Calculated properties

monoclinic Cd₃HgMgSe₅ (Cm) by r²SCAN -> average electron effective mass 0.10 m_e